r²SCAN+rVV10 run on Cu(111) (clean surface), full inhibitor layer of isopropanol (bound by iPrOH → C3H7O* + ½ H2), 1.48 nm² cell, 3.4 molecules per nm² finished: largest opening diameter after removal of the most weakly bound molecule = 3.7 angstrom, fractional coverage based on van der Waals radii = 0.80, diameter of the largest gap in the layer = 2.2 angstrom, mean thickness of the molecular layer, from the surface to each molecule's top atom = 4.3 angstrom
transition-state theory on optB88-vdW//r²SCAN+rVV10 run on clean TiN (100) facet, reaction [C4H9S]* + Ru(cymene)(chd) → [C4H9S]Ru(cymene)* + chd (Ru(cymene)(chd) = (1,3-cyclohexadiene)(p-cymene)ruthenium) at a full inhibitor layer of butanethiol (bound by BuSH → C4H9S* + ½ H2; 5.6 per nm²), 1.78 nm² cell, gas at 10 Pa (remark: not checked against measurements; from a constrained structure, not a true saddle; its electronic state is in doubt; the reference layer relaxed to a lower form; with estimated vibrations) finished: Arrhenius activation energy at 250 °C, relative to the adsorbed state = 6.65 eV, decadic logarithm of the rate coefficient in s⁻¹ for reaction out of the adsorbed state at 250 °C = -51.4, log10 of the reaction probability at 250 °C = -64.2
optB88-vdW//r²SCAN+rVV10 run on model native oxide of Mo: a-MoO₃, 4.1 OH nm⁻², H2 adsorbed on a full inhibitor layer of butanethiol (bound by BuSH + OH* → C4H9S* + H2O; 4.1 per nm²), 1.46 nm² cell (remark: r2SCAN+rVV10 missed its lab check on layers' densities and losses; one patch of a glass that a learned potential made) finished: molecular ΔE_ads (negative for binding) = -0.10 eV
transition-state theory on r²SCAN+rVV10 run on bare NiSi(010) slab cut from the Pnma cell with b as its shortest edge, reaction Ru(EtCp)2 → Ru(EtCp)* + EtCp* (Ru(EtCp)2 = bis(ethylcyclopentadienyl)ruthenium) at a full inhibitor layer of (dimethylamino)trimethylsilane (bound by SiMe3(NMe2) → SiC5H14N* + ½ H2; 0.9 per nm²), 1.13 nm² cell, gas at 10 Pa (remark: not checked against measurements; from a constrained structure, not a true saddle; the slab has a lower form; with estimated vibrations) finished: log10 of the net turnover frequency in s⁻¹ at 150 °C, neglecting competing reactions = -9.6, log10 of the net turnover frequency in s⁻¹ at 250 °C, neglecting competing reactions = -8.0, log10 of the net turnover frequency in s⁻¹ at 350 °C, neglecting competing reactions = -6.9
transition-state theory on r²SCAN+rVV10 run on methylated amorphous SiO2 (a model of SiOCH), with 2.8 Si-CH3 and 1.4 OH per nm², carrying the product of O-H* + Ru(dmpd)2 → O-Ru(dmpd)* + Hdmpd, reaction Ru(dmpd)* + H2 → RuH* + Hdmpd, 1.45 nm² cell, gas at 10 Pa (remark: not checked against measurements; a spin crossing wasn't calculated; one patch of a glass that a learned potential made; the precursor's own reaction is doubtful; the slab may have a lower form) finished: Arrhenius activation energy at 250 °C, relative to the adsorbed state = 0.25 eV, log₁₀ of the Arrhenius prefactor for the surface reaction starting from the adsorbed state, in s⁻¹, at 250 °C = 12.5, decadic logarithm of the rate coefficient in s⁻¹ for reaction out of the adsorbed state at 250 °C = 10.2, log10(k_rev/s⁻¹) at 250 °C = 12.1, log10(r_fwd / s⁻¹) per site at 250 °C, reverse reaction neglected = 4.2
transition-state theory on r²SCAN+rVV10 run on W(110) (clean surface), tetrakis(dimethylamido)molybdenum adsorbed on a full inhibitor layer of aniline (bound by aniline → C6H6N* + ½ H2; 2.7 per nm²), less one molecule per cell,, 1.48 nm² cell (remark: not checked against measurements; its electronic state is in doubt; with estimated vibrations) finished: Arrhenius desorption activation energy of the intact molecule at 250 °C = 0.83 eV, lg(A/s⁻¹) for desorption of the undissociated molecule, T = 250 °C = 18.6, log10 of the molecular desorption rate constant in s⁻¹ at 150 °C = 8.7, log10 of the molecular desorption rate constant in s⁻¹ at 250 °C = 10.6, log10 of the molecular desorption rate constant in s⁻¹ at 350 °C = 11.9
transition-state theory on r²SCAN+rVV10 run on Rh(111) (clean surface), reaction MoCl5 → MoCl4* + Cl* at a full inhibitor layer of (dimethylamino)trimethylsilane (bound by SiMe3(NMe2) → SiC5H14N* + ½ H2; 2.0 per nm²), 0.99 nm² cell, gas at 10 Pa (remark: not checked against measurements; an unconfirmed saddle; r2SCAN+rVV10's magnetism here may be an artefact; the inhibitors move aside, over an unknown barrier; with estimated vibrations) finished: Arrhenius activation energy at 400 °C, relative to the adsorbed state = 0.35 eV, log₁₀ of the Arrhenius prefactor for the surface reaction starting from the adsorbed state, in s⁻¹, at 400 °C = 13.2, decadic logarithm of the rate coefficient in s⁻¹ for reaction out of the adsorbed state at 400 °C = 10.6, log10(k_rev/s⁻¹) at 400 °C = 12.7, log10(r_fwd / s⁻¹) per site at 400 °C, reverse reaction neglected = 4.1
transition-state theory on HSE06-D3(BJ)//r²SCAN+rVV10 run on a-TiO₂ with a surface OH coverage of 4.1 per nm², reaction Ru(C6H6)(chd) → Ru(C6H6)* + chd (Ru(C6H6)(chd) = (benzene)(1,3-cyclohexadiene)ruthenium), 1.46 nm² cell, gas at 10 Pa (remark: r2SCAN+rVV10 missed its lab check on sticking probabilities; a higher saddle may lie on the way; a lower path may exist; an upper limit; its electronic state is in doubt; one patch of a glass that a learned potential made) finished: decadic logarithm of the rate coefficient in s⁻¹ for reaction out of the adsorbed state at 250 °C = -1.5
transition-state theory on HSE06-D3(BJ)//r²SCAN+rVV10 run on Cu native-oxide surrogate, Cu₂O(100) with 5.6 bridging OH per square nanometer, reaction O-[C6H11]* + HfCl4 → O-HfCl3* + [C6H11]Cl at a full inhibitor layer of 3-hexyne (bound by hexyne + H* → C6H11*; 2.8 per nm²), 1.43 nm² cell, gas at 10 Pa (remark: not checked against measurements; a higher saddle may lie on the way; an unconfirmed saddle; with estimated vibrations) finished: decadic logarithm of the rate coefficient in s⁻¹ for reaction out of the adsorbed state at 250 °C = -21.3
ωB97M-V//r²SCAN+rVV10 run on hydroxylated monoclinic ZrO2(-111), with 4.5 bridging OH per nm², reaction C2H5O* + H2O → EtOH + OH* at a full inhibitor layer of ethanol (bound by EtOH + OH* → C2H5O* + H2O; 4.5 per nm²), 1.33 nm² cell (remark: r2SCAN+rVV10 missed its lab check on layers' densities and losses; other bonds change too) finished: reaction energy between isolated reactants and isolated products = 0.37 eV, energy cost of desorbing the volatile by-product = 0.65 eV
r²SCAN+rVV10 run on amorphous Si₂N₂O surface terminated with 1.7 NH₂, 3.4 OH and 3.4 NH groups per nm², reaction O-H* + RuCp2 → O-Ru(C5H5)* + CpH (RuCp2 = bis(cyclopentadienyl)ruthenium), 1.18 nm² cell (remark: not checked against measurements; its edge-sharing tetrahedra may be unusually reactive; one patch of a glass that a learned potential made; the slab has a lower form) finished: energy change of reaction from isolated reactants to adsorbed products = 0.57 eV, reaction energy between isolated reactants and isolated products = 2.32 eV, energy cost of desorbing the volatile by-product = 1.75 eV
optB88-vdW//r²SCAN+rVV10 run on OH/H-terminated Si(100)-(2×1) (one of each per dimer, all OH on the same side of the dimer row), reaction O-[C3H9Si]* + MoCl5 → O-MoCl4* + [C3H9Si]Cl at a full inhibitor layer of (dimethylamino)trimethylsilane (bound by SiMe3(NMe2) + H* → SiC3H9* + C2H7N; 3.4 per nm²), 1.18 nm² cell (remark: not checked against measurements; an electron may have moved between the precursor and the surface; from a constrained structure, not a true saddle) finished: apparent barrier (transition state vs. separated reactants) = 3.83 eV, reaction barrier from the adsorbed state = 4.64 eV
HSE06-D3(BJ)//r²SCAN+rVV10 run on amorphous HfO₂ surface with OH groups at a density of 6.7 nm⁻², following the adsorption step Ru(PhEt)(Et-chd) + O-H* → O-Ru(PhEt)(Et-chd·H)*, reaction Ru(PhEt)(Et-chd·H)* + H2 → RuH(PhEt)* + Et-chd·H2, 1.19 nm² cell (remark: not checked against measurements; a lower path may exist; one patch of a glass that a learned potential made; the precursor's own reaction is doubtful; the saddle may be that of another motion) finished: reaction barrier from the adsorbed state = 1.02 eV, apparent barrier (transition state vs. separated reactants) = 0.84 eV
transition-state theory on optB88-vdW//r²SCAN+rVV10 run on Pt(111) (clean surface), HfCl4 adsorbed on a full inhibitor layer of pyridine (bound by pyridine → C5H4N* + ½ H2; 4.2 per nm²), 1.67 nm² cell, gas at 10 Pa (remark: not checked against measurements; with estimated vibrations) finished: log10 of the equilibrium fractional coverage of the molecular (non-dissociated) precursor state at 250 °C, ignoring its reactions = -7.8
transition-state theory on r²SCAN+rVV10 run on native oxide of tungsten, modeled as amorphous WO₃ with 4.1 OH per nm², reaction Si(nPr)(OMe)3 → Si(nPr)(OMe)2* + OMe* (Si(nPr)(OMe)3 = trimethoxy(propyl)silane), 1.46 nm² cell, gas at 10 Pa (remark: this method missed its lab check on sticking probabilities; a higher saddle may lie on the way; an unconfirmed saddle; from a constrained structure, not a true saddle; one patch of a glass that a learned potential made; with estimated vibrations) finished: log₁₀ of the Arrhenius prefactor for the surface reaction starting from the adsorbed state, in s⁻¹, at 250 °C = 11.2, decadic logarithm of the rate coefficient in s⁻¹ for reaction out of the adsorbed state at 250 °C = 1.4
optB88-vdW//r²SCAN+rVV10 run on bare cubic-phase TaN(100) with a distortion, reaction HfCp(OMe)3 → Hf(C5H5)(OMe)2* + OMe* (HfCp(OMe)3 = (cyclopentadienyl)trimethoxohafnium), 1.54 nm² cell (remark: r2SCAN+rVV10 missed its lab check on barriers; a structure isn't fully relaxed; its electronic state is in doubt; the ideal slab's distortion is peculiar to this cell) finished: reaction barrier from the adsorbed state = 1.78 eV, apparent barrier (transition state vs. separated reactants) = -2.40 eV
optB88-vdW//r²SCAN+rVV10 run on Ru(0001) (clean surface), triisobutylaluminium adsorbed on a full inhibitor layer of butanethiol (bound by BuSH → C4H9S* + ½ H2; 5.7 per nm²), 1.57 nm² cell (remark: not checked against measurements) finished: molecular ΔE_ads (negative for binding) = -0.98 eV
transition-state theory on optB88-vdW//r²SCAN+rVV10 run on hydroxylated (0001) surface of wurtzite ZnO with 5.6 bridging OH groups per nm², tetrakis(dimethylamido)hafnium adsorbed on a full inhibitor layer of (dimethylamino)trimethylsilane (bound by SiMe3(NMe2) + H* → SiC3H9* + C2H7N; 2.8 per nm²), 1.44 nm² cell (remark: not checked against measurements; the polar slab has an unscreened field; with estimated vibrations) finished: log10 of the molecular desorption rate constant in s⁻¹ at 150 °C = 11.4, log10 of the molecular desorption rate constant in s⁻¹ at 250 °C = 12.9
transition-state theory on r²SCAN+rVV10 run on Ir(111) (clean surface), HfCl4 adsorbed on a full inhibitor layer of aniline (bound by aniline → aniline*; 1.3 per nm²), 1.59 nm² cell (remark: not checked against measurements; with estimated vibrations) finished: Arrhenius desorption activation energy of the intact molecule at 250 °C = 2.92 eV, lg(A/s⁻¹) for desorption of the undissociated molecule, T = 250 °C = 17.3, log10 of the molecular desorption rate constant in s⁻¹ at 150 °C = -17.5, log10 of the molecular desorption rate constant in s⁻¹ at 250 °C = -10.8, log10 of the molecular desorption rate constant in s⁻¹ at 350 °C = -6.3
transition-state theory on rev-vdW-DF2//r²SCAN+rVV10 run on rutile SnO₂(110), hydroxylated (terminal OH: 4.7 nm⁻², bridging OH: 4.7 nm⁻²), tricarbonyl(2,3-dimethylbutadiene)ruthenium adsorbed, 1.29 nm² cell, gas at 10 Pa (remark: not checked against measurements; sensitive to the slab's thickness) finished: log10 of the equilibrium fractional coverage of the molecular (non-dissociated) precursor state at 250 °C, ignoring its reactions = -9.5
transition-state theory on optB88-vdW//r²SCAN+rVV10 run on Mo(110) (clean surface), tricarbonyl(trimethylenemethane)ruthenium adsorbed on a full inhibitor layer of ethanol (bound by EtOH → C2H5O* + ½ H2; 5.9 per nm²), less one molecule per cell,, 1.54 nm² cell, gas at 10 Pa (remark: not checked against measurements; it binds more strongly between the inhibitors; the reference layer relaxed to a lower form; with estimated vibrations) finished: log10 of the equilibrium fractional coverage of the molecular (non-dissociated) precursor state at 250 °C, ignoring its reactions = -10.2
transition-state theory on optB88-vdW//r²SCAN+rVV10 run on amorphous Si3N4 with 4.3 NH2 and 4.3 NH per nm², reaction C9H22NO3Si* → C9H20O3Si + NH2* at a full inhibitor layer of (3-aminopropyl)triethoxysilane (bound by APTES → SiC9H22NO3* + H*; 1.7 per nm²), 1.16 nm² cell (remark: r2SCAN+rVV10 missed its lab check on layers' densities and losses; its edge-sharing tetrahedra may be unusually reactive; one patch of a glass that a learned potential made; the slab has a lower form) finished: log10 of the net turnover frequency in s⁻¹ at 150 °C, neglecting competing reactions = -19.4, log10 of the net turnover frequency in s⁻¹ at 250 °C, neglecting competing reactions = -13.3, log10 of the net turnover frequency in s⁻¹ at 350 °C, neglecting competing reactions = -9.2, log10 of the net turnover frequency in s⁻¹ at 450 °C, neglecting competing reactions = -6.2
HSE06-D3(BJ)//r²SCAN+rVV10 run on hydroxylated hexagonal La₂O₃(0001) slab with a surface OH concentration of 10.0 nm⁻², reaction [C6H6N]* + Ru(EtCp)2 → EtCp* + [C6H6N]Ru(EtCp) (Ru(EtCp)2 = bis(ethylcyclopentadienyl)ruthenium) at a full inhibitor layer of aniline (bound by aniline + OH* → C6H6N* + H2O; 3.3 per nm²), less one molecule per cell,, 1.20 nm² cell (remark: not checked against measurements; the slab has a lower form; the surface has many forms, and lower ones may exist) finished: reaction energy between isolated reactants and isolated products = 2.92 eV
transition-state theory on rev-vdW-DF2//r²SCAN+rVV10 (no better than guessing on published processes) run on pristine Mo(110) vs. pristine amorphous HfO₂, initial uptake of bis(ethylbenzene)molybdenum with no inhibitor, precursor at 10 Pa (remark: this method missed its lab check on sticking probabilities; first steps on ideal surfaces, not a film's selectivity; one patch of a glass that a learned potential made; this approach missed its lab check on selectivity; uptake on Mo(110) may be too high; uptake on bare HfO2 is rough) finished: common logarithm of the uptake-rate ratio Mo(110)/bare HfO₂ at 150 °C = 11.9, common logarithm of the uptake-rate ratio Mo(110)/bare HfO₂ at 250 °C = 10.9, common logarithm of the uptake-rate ratio Mo(110)/bare HfO₂ at 350 °C = 10.1
r²SCAN+rVV10 run on native cobalt oxide, modelled as wurtzite CoO(0001) with 5.7 bridging OH/nm², tricarbonyl(cycloheptatriene)molybdenum adsorbed, 1.40 nm² cell (remark: includes a rearrangement of the surface; the adsorbed molecule has a nearly broken bond) finished: change in the cell's dipole moment on adsorption (positive if its positive end points outward) = 0.07 e Å, ΔE_ZPE of adsorption = -0.01 eV, harmonic adsorption entropy at 250 °C and 1 bar = -186 J/(mol K)
transition-state theory on HSE06-D3(BJ)//r²SCAN+rVV10 run on Ge(100)-(2×1):H with one H per dimer atom, reaction AsH3 → AsH2* + H*, 1.28 nm² cell, gas at 10 Pa (remark: r2SCAN+rVV10 missed its lab check on sticking probabilities; with estimated vibrations) finished: decadic logarithm of the rate coefficient in s⁻¹ for reaction out of the adsorbed state at 250 °C = -7.0
transition-state theory on ωB97M-V//r²SCAN+rVV10 run on a-Al₂O₃ with a surface OH coverage of 7.2 per nm², reaction C7H5O2* + H* → PhCOOH at a full inhibitor layer of benzoic acid (bound by PhCOOH + OH* → C7H5O2* + H2O; 4.5 per nm²), 1.11 nm² cell (remark: r2SCAN+rVV10 missed its lab check on layers' densities and losses; one patch of a glass that a learned potential made; the saddle may be that of another motion; the slab has a lower form) finished: k_B T² d ln k_fwd/dT at 250 °C = 1.17 eV, log10 of the forward rate coefficient in s⁻¹ at 250 °C = 2.2, log10(k_rev/s⁻¹) at 250 °C = 11.7
r²SCAN+rVV10 run on Co(0001) (clean surface), reaction Ru(PhEt)(Et-chd) → Ru(PhEt)* + Et-chd* (Ru(PhEt)(Et-chd) = (1-ethyl-1,4-cyclohexadiene)(ethylbenzene)ruthenium), 1.47 nm² cell (remark: this method missed its lab check on barriers; from a constrained structure, not a true saddle; the adsorbed molecule has a nearly broken bond) finished: reaction barrier from the adsorbed state = 0.95 eV
r²SCAN+rVV10 run on bare TiC(100), reaction Ru(tmm)(CO)3 → C7H5O3Ru* + H* (by C-H scission; Ru(tmm)(CO)3 = tricarbonyl(trimethylenemethane)ruthenium), 1.21 nm² cell finished: d_TS(C–H) of the bond cleaved in the reaction = 1.78 angstrom, lower bound on ν_imag of the transition state = 155 cm^-1
rev-vdW-DF2//r²SCAN+rVV10 run on clean C54-TiSi₂(001), reaction C4H10O3P* + H2O → BuPO3H2 + OH* at a full inhibitor layer of butylphosphonic acid (bound by BuPO3H2 → PC4H10O3* + H*; 3.8 per nm²), 1.57 nm² cell (remark: r2SCAN+rVV10 missed its lab check on layers' densities and losses; the slab has a lower form) finished: energy change of reaction from isolated reactants to adsorbed products = 0.03 eV, reaction energy between isolated reactants and isolated products = 2.67 eV, energy cost of desorbing the volatile by-product = 2.64 eV
r²SCAN+rVV10 run on AlN(0001), with NH2 on three in four of the top Al atoms and NH3 on the rest, carrying the product of N-H* + MoO2(acac)2 → N-MoO(OH)(acac)2*, H2 adsorbed, 1.00 nm² cell (remark: not checked against measurements; the polar slab has an unscreened field; the precursor's own reaction is doubtful; the reference surface relaxed to a lower form) finished: molecular ΔE_ads (negative for binding) = -0.13 eV